First-principles data

## hexagonal Sr$_3$(BO$_3$)P(11-24) surface in P6$_3$/mmc
DFT-r2SCAN results
surface energy per unit area: 0.90 J/m^2

## CoAsS in Pca21
Meep, on r²SCAN with the gap of HSE06 results
wire-grid polarisation extinction ratio for 248 nm light: 35.9 dB
WGP transmittance at 248 nm: 46 %

## tetragonal Ho$_3$Co$_2$Al$_5$(110) surface in P4/mbm
DFT-r2SCAN results
work function: 3.13 eV

## rhombohedral BaLa$_3$Se$_4$ in R-3m
DFT-r2SCAN results
ħω_p (r²SCAN): 3.71 eV
r2SCAN square-wire resistivity ρ (w = 8 nm, T = 300 K): 51.1 μΩ cm
phonon-limited electrical resistivity at 77 K from the Ziman formula: 7.60 μΩ cm
electron transport lifetime τ$_{tr}$ at room temperature (Drude model, r2SCAN): 9.4 fs
phonon-limited (1/ρ)(dρ/dT) at room temperature from r2SCAN: 0.346 % per K
r2SCAN electrical resistivity anisotropy ratio (max/min): 1.63

## Bi2WO6 in Aea2
DFT-HSE06 results
calculated band gap: 3.55 eV

## Ag2MgSiSe3S in Pc, temperature: 300
DFT-HSE06 results
largest principal value of the lattice thermal conductivity tensor at room temperature (HSE06, phonon BTE): 0.74 W/mK
mean lattice contribution to the thermal conductivity at room temperature with all elements monoisotopic (Boltzmann equation, HSE06): 0.65 W/mK
four-phonon scattering fraction for heat-carrying phonons at room temperature (BTE, HSE06): 28.4 %
Λ$_{50}$ at room temperature (phonon BTE, HSE06): 46.3 nm
κ$_{lat}$ (a axis, 300 K, HSE06 BTE): 0.60 W/mK
κ$_{lat}$ along the b axis at room temperature from the phonon Boltzmann equation in HSE06: 0.59 W/mK

## orthorhombic Gd$_2$Co$_2$Zn(001) surface in Immm
DFT-r2SCAN results
surface energy per unit area: 1.02 J/m^2

## cubic PtInGe in F-43m
DFT-r2SCAN results
calculated density: 10.53 g/cm3
decomposition energy (negative if stable): 57 meV/atom
atomization energy per atom: 4.40 eV per atom
density of states at the Fermi level: 0.32 per eV per atom

## orthorhombic YCrB$_4$(041) surface in Pbam
DFT-r2SCAN results
surface energy per unit area: 2.59 J/m^2

## hexagonal Mn$_2$Co$_3$Si in P6$_3$/mmc
DFT-PBEsol results
largest atomic magnetic moment: 2.84 Bohr magnetons
μ_0M_s: 0.00 T
abs(P(E$_F$)): 0.00 %
FM stabilisation energy against the most favourable competing order: -154 meV per magnetic atom

## tetragonal LaPd$_4$Sb$_2$(110) surface in P4$_2$/mnm
DFT-r2SCAN results
work function: 4.51 eV

## CaNiSn3 in Cmmm, (021) surface, no spin
DFT-r2SCAN results
surface energy per unit area: 0.79 J/m^2

## tetragonal NbCuSi in P4/nmm
r²SCAN with the coupling to phonons results
Sommerfeld constant from r2SCAN with any spin-orbit coupling correction included: 1.12 mJ/(mol K²)

## tetragonal CdGaBO$_4$ in I-4
DFT-r2SCAN results
calculated density: 5.20 g/cm3
decomposition energy (negative if stable): 9 meV/atom
atomization energy per atom: 5.12 eV per atom

## tetragonal Ru$_8$Os in I4/mmm
r²SCAN+DMFT at 600 K with a fixed double counting results
remark: with mostly assumed scattering
DMFT power factor in the paramagnetic state at 600 K: 0.0 μW/(cm K²)
electronic thermal conductivity κ$_e$ in the paramagnetic state at 600 K from DMFT: 193.1 W/mK

## tetragonal Zr$_9$Pt$_{11}$ in I4/m
r²SCAN, from the optical spectrum results
Drude plasma frequency: 2.48 eV